W2Au (C2/m, No. 12) by PET-OMat-S (machine-learned potential) => bulk modulus 209 GPa
CN2OSe2 (P212121, No. 19), under an applied pressure of 2 GPa by rev-vdW-DF2 => calculated smallest direct gap 0.894 eV